Computed values

crystal, system, theory, remark, E_seg vs. substitutional solute in bulk Ir (E_seg < 0: segregation favored) [eV]
S at the Σ5 (001) twist grain boundary in fcc Ir, "substituting on the most open Ir site, one solute atom per 0.74 nm²", DFT-r2SCAN, this method missed its lab check, -1.24